At the DFT (PBEsol) level, 4H-carborundum (P63mc) (at 7.5 GPa) shows a K_0 of 251 GPa. When SiC (4H, P63mc) at ambient pressure is measured, the bulk modulus is 220 GPa (300 K, adiabatic, from measured elastic constants). At the DFT (PBEsol) level, Hg4S4SeZn (R3m) (remark: without LO-TO splitting) shows a highest optical phonon frequency at Γ of 309 cm-1. According to DFT (PBEsol), IrV5 (Cmmm) has a softest optical mode frequency at q = 0 (negative if unstable) of 145.8 cm-1, an electron-phonon coupling constant λ of 0.338 and an electron MFP at room temperature of 7.240 nm. According to DFT-LDA, ordered Ga0.5In0.5P (C2/m) has an average volume per atom of 22.2 Å³ per atom.